First-principles data

indium monotelluride (InTe), free-standing 2D crystal, +2% biaxial strain in its plane | PBE0@PBE | electron affinity 3.84 eV